Simulation summary

Calculations on BaZnBiH in P3m1 with HSEsol yield a calculated bandgap energy of 1.06 eV.
With optB88-vdW, we obtain for InGaSSe2 in P3m1 a calculated bandgap energy of 0.00 eV.
Calculations on RhSn$_2$ in Cmce with PBEsol+DMFT yield a calculated bandgap energy of 0.00 eV. In experiments on RhSn2 (C16, I4/mcm), the band gap is 0 eV (a metal, no gap).
Calculations on BaSrCuAsO in P-1 with DFT-PBEsol (remark: doubtful: a label or description may not fit the structure that was computed) yield a calculated bandgap energy of 0.51 eV.
With DFT-r2SCAN, we obtain for P$_3$Cl$_{14}$Br in I4/m (-2% axial strain in the [110] direction) a calculated bandgap energy of 2.09 eV.
Calculations on D022 NbAl3 in I4/mmm (+0.75% shear strain between [100] and [001]) with rev-vdW-DF2 yield a calculated bandgap energy of 0.00 eV. When unstrained NbAl3 (tI8 (Al3Ti type), I4/mmm) is measured, the band gap is 0 eV (a metal, no gap).
Calculations on LuNi5 in P6/mmm (+2% uniaxial strain along [0001]) with DFT-HSE06 yield a calculated bandgap energy of 0.00 eV.
Calculations on Ga2Se3S2 in Cm with DFT-r2SCAN yield a calculated bandgap energy of 2.18 eV.
Calculations on Ti$_2$Mo$_8$AlNi in P$\bar{1}$ (P = 9 GPa) with DFT-HSE06 yield a calculated bandgap energy of 0.00 eV.
With HSE06+D3(BJ), we obtain for Mo$_3$S$_3$Se$_2$Te in Cm a calculated bandgap energy of 1.33 eV.
With B3LYP, we obtain for BiScO$_3$ in R3m a calculated bandgap energy of 2.56 eV.
Calculations on CoAuCu$_2$In$_8$ in I4/mmm with DFT-HSE06 yield a calculated bandgap energy of 0.00 eV.
Calculations on Na$_2$NiPbO$_4$ in P2/m with HISS yield a calculated bandgap energy of 3.24 eV.
With LC-ωPBE, we obtain for C$_7$H$_9$NO$_6$S in P$\bar{1}$ (P = 0.5 GPa) a calculated bandgap energy of 9.34 eV.
With HSE06+D3(BJ), we obtain for AuNbS$_3$ in P2$_1$/m a calculated bandgap energy of 0.59 eV.
With MGGAC, we obtain for Cd$_3$Zn$_3$S$_4$Se$_2$ in C2/m (in the Cd$_3$Sn$_3$S$_4$Se$_2$ lattice) a calculated bandgap energy of 1.21 eV.